Computed values

Zr₄AuGe in P4/mcc, (101) slab, slab thickness = 4.2 Å by r2SCAN → average nearest-neighbor distance 2.775 Å, slab thickness between the outermost nuclei 2.794 Å, shortest interatomic distance 2.720 Å